Crystal  Symmetry  Case  Functional  Result
tellurium-I  -  -0.8% [1-100] uniaxial strain  PBEsol  E(ε) − E(0) 0.227 meV/atom; σ (uniaxial, tension positive) -0.262 GPa
orthorhombic Al3InPd2  Fmm2  +1% (100) biaxial strain  MACE-MPA-0 (machine-learned potential)  E(ε) − E(0) 2.102 meV/atom; average in-plane stress (tensile positive) 1.930 GPa